Calculated properties

r2SCAN meta-GGA gives AgPtFeF6 (space group P-31c) a largest spin moment on one atom of 4.170 μB.